We ran DD-r2SCANH with spin-orbit coupling on tetragonal CdInAlTe4 [I-4] and found that its theoretical band gap is 2.2 eV. When orthorhombic Rb2Ag2SnTe4 [Fmm2] is calculated with HSE06, the magnetic moment is 0.0 μB per atom. When Sr3FeN3 [P63/m] is calculated with r2SCAN, the formation energy is -0.8 eV per atom. We ran r2SCAN on tetragonal K3PtH5 [P4/mbm] and found that its formation energy is -0.4 eV per atom. When Na4TiO4 [P-1] is calculated with PBE, the volume is 14 Å³ per atom. When tetragonal Y2MgAs2 [P4/mbm] is calculated with PBE, the density is 5.15 g/cm³, the cohesive energy is 4.29 eV/atom and the states at Fermi level is 0.11 per eV per atom. When wurtzite ZnS is calculated with PBE, the theoretical band gap is 2.1 eV. In the lab, ZnS (P63mc) shows a band gap of 3.91 eV (2H, 2 K, gap at Gamma). When orthorhombic LaMgAl [Imma] is calculated with r2SCAN, the theoretical band gap is 0.0 eV. When Zr9Be8Si4Te3 [P-62m] is calculated with r2SCAN, the volume is 17 Å³ per atom. When monoclinic LiCuRuF6 [C2] is calculated with r2SCAN+rVV10, the magnetic moment is 0.2 μB per atom. When orthorhombic KCaCl3 [Pnma] is calculated with r2SCAN+rVV10, the density is 2.21 g/cm³, the energy above competing phases is -13 meV/atom and the cohesive energy is 4.04 eV/atom. Measurements on it find a density of 2.155 g/cm³ (chlorocalcite, X-ray cell). When cubic KBaBi2O6 [Fm-3m] is calculated with PBE, the volume is 16 Å³ per atom. When Ba2PdH4 [P21/m] is calculated with r2SCAN, the volume is 18 Å³ per atom. We ran PBE on tetragonal Cu3B4S8 [P-4] and found that its theoretical band gap is 0.0 eV. We ran r2SCAN+rVV10 on tetragonal Cs6PtSeI2 [P4mm] and found that its magnetic moment is 0.0 μB per atom. When cubic LiRh2Ga [Fm-3m] is calculated with r2SCAN, the density is 9.18 g/cm³, the cohesive energy is 4.38 eV/atom and the states at Fermi level is 0.52 per eV per atom.